Computed values

* CoNiSb2Zr2 (P-4m2, No. 115), keeping the Zr2CoNiBi2 lattice: PBEsol+DMFT largest persistent d-electron local moment in the paramagnet 0.103 μ_B, max. d-shell μ_inst 1.377 μ_B, quasiparticle mass enhancement 1/Z 1.082
* NbO5Ta (Pm, No. 6), ε_biax = +0.8% in the (001) plane: r2SCAN average volume per atom 14.0 Å^3/atom
* AlCr2LuO6 (R3, No. 146): HSEsol calculated bandgap 4.19 eV
* Ge3MnRu4 (I4/mmm, No. 139): HSE06 average volume per atom 13.4 Å^3/atom